DFT results

Crystal, Case, Theory, Remark, Weakest principal silicon-29 hyperfine coupling [MHz], Intermediate-magnitude principal value of the ²⁹Si hyperfine tensor [MHz], ²⁹Si HF tensor principal value Aii (largest in magnitude) [MHz]
diamond cubic silicon, "Zn on a lattice site complexed with interstitial H, charge 0, spin 1/2, about C1 symmetry, nucleus: Si with 3 Si at 2.32 to 2.36 Å and 1 Zn at 2.37 Å, 4.0 Å from the atom with the most spin", DFT-HSE06, probably depends on the cell's size; the isotropic part lacks core polarization, -18.1, -19.3, -75.0